According to RPBE//r2SCAN+rVV10, the removal of one surface atom as SiF3(g) on originally adsorbate-free Si(111) in the (2×2) adatom/rest-atom reconstruction, with 19.5 F nm⁻² added by adsorption (1.53 nm² cell) (remark: not checked against measurements; a rebuilt layer, which a real surface needn't reach; an upper bound) has a ΔE_rem (minimum over sites found, any ligands supplied by the surface) of 2.04 eV.
At the HSE06//r2SCAN+rVV10 level, the removal of one surface atom as GeH4(g) on germanium (110) surface, fully hydrogen-terminated with one H per top Ge atom, after adsorbing 8.8 H per nm² (1.36 nm² cell) (remark: not checked against measurements; a rebuilt layer, which a real surface needn't reach; an upper bound) shows a ΔE_rem (minimum over sites found, any ligands supplied by the surface) of 1.09 eV.
At the rev-vdW-DF2//r2SCAN+rVV10 level, the removal of one surface atom as SiF(g) on F-covered 4H-SiC(11-20) (bare starting surface, 3.7 F nm⁻²) (1.07 nm² cell) (remark: not checked against measurements; an upper bound) shows a ΔE_rem (minimum over sites found, any ligands supplied by the surface) of 4.79 eV.
At the r2SCAN+rVV10 level, the removal of one surface atom as Nb(g) on initially unpassivated niobium (110) surface with hydrogen adsorbed to an areal density of 6.5 atoms/nm² (0.92 nm² cell) (remark: not checked against measurements; an upper bound) shows a ΔE_rem (minimum over sites found, any ligands supplied by the surface) of 8.20 eV.
At the rev-vdW-DF2//r2SCAN+rVV10 level, the removal of one surface atom as ZrO2(g) on initially bare ZrN(100), after replacing 4.8 N per nm² by 2 O each (0.84 nm² cell) (remark: not checked against measurements; a rebuilt layer, which a real surface needn't reach; an upper bound) shows a ΔE_rem (minimum over sites found, any ligands supplied by the surface) of 7.24 eV.
At the rev-vdW-DF2//r2SCAN+rVV10 level, the removal of one surface atom as H2O(g) on amorphous HfO₂ with 6.7 OH/nm² after adsorption of 0.8 HF/nm² (1.20 nm² cell) (remark: not checked against measurements; a rebuilt layer, which a real surface needn't reach; an upper bound; one patch of a glass that a learned potential made) shows a ΔE_rem (minimum over sites found, any ligands supplied by the surface) of 1.31 eV.